According to r²SCAN molecular dynamics, the Ga knock-on in cubic GaSb (gallium antimonide) (F-43m) (one simulation of a primary knock-on atom with 4 bonds to antimony, 0 K cell of 144 atoms, launched with 6.31 eV roughly 3° off [-1-1-1] and 68° from head-on toward a bonded neighbor, launch line passing 2.3 Å from the antimony atom 4.5 Å ahead) has a recoil atom kinetic energy after 58.81 fs of 3.11 eV, a recoil atom kinetic energy after 88.66 fs of 1.80 eV, a recoil atom kinetic energy after 132.8 fs of 0.46 eV, a recoil atom kinetic energy after 192.8 fs of 0.07 eV, a recoil atom kinetic energy after 290.3 fs of 0.02 eV and a recoil atom kinetic energy after 440.3 fs of 0.41 eV.
At the r²SCAN molecular dynamics level, a recoiling Sb atom in Sb2Te3 (tetradymite structure, bonded to 6 Te, 140-atom cell at 0 K, at r2SCAN+rVV10's lattice, kicked along [-0.07 1 -0.93 -0.04], 44° from pointing at a bonded neighbour, on a line that passes 2.0 Å from the Sb atom 3.8 Å ahead, one trajectory after a recoil of 9.95 eV) shows a recoil atom kinetic energy after 79.49 fs of 3.28 eV, a recoil atom kinetic energy after 114.15 fs of 0.93 eV, a recoil atom kinetic energy after 173.26 fs of 0.01 eV, a recoil atom kinetic energy after 255.76 fs of 0.12 eV, a recoil atom kinetic energy after 383.26 fs of 0.20 eV and a recoil atom kinetic energy after 578.26 fs of 0.73 eV.